HSE gives N vacancy close to the Si(001)/Si3N4 interface (depth 2.1 Å in a-Si3N4 from interface 1, site with 3 Si bonds, Fermi level at the Si valence-band maximum, referenced to N2 molecules) (remark: one site in one model; not checked against measurements) a formation energy (charge +1) of 3.20 eV, a formation energy (charge 0) of 3.79 eV and a formation energy (charge -1) of 5.14 eV.
r²SCAN predicts that Mo(i) in 4H-SiC (space group P63mc) (M_tot = 1 μ_B at q = +1, M_tot = 0 μ_B at q = 0) (remark: such values missed their lab check) has an emission width at 0 K (electron capture at charge +1) of 0.34 eV and an emission width at 0 K (hole capture at charge 0) of 0.37 eV.